Computed values

| Compound | System | Theory | Remark | Work function with the adsorbate [eV] |
|---|---|---|---|---|
| bare Ru(0001) | intact adsorbed HI, coverage 0.99 per nm² | r²SCAN on r²SCAN+rVV10 geometries | at best metastable, as a reacted form is lower | 4.41 |
| (111) surface of iridium with 25% of its fcc hollows occupied by oxygen in a 2×2 superstructure | intact adsorbed NO, surface coverage 0.98 nm⁻² | r²SCAN on r²SCAN+rVV10 geometries | - | 5.50 |
| clean Mo(110) | intact adsorbed AsH3, surface coverage 0.89 nm⁻² | r²SCAN on r²SCAN+rVV10 geometries | at best metastable, as a reacted form is lower | 4.17 |